Simulation summary

AlGaSe₃ [No. 36], nanosheet, 2 ML by HSE06+D3 => calculated direct gap Eg,dir 2.989 eV
CoSc₂Si₂ [No. 127], (100) face, 6.1-Å-thick slab by r2SCAN+rVV10 => work function Φ 3.47 eV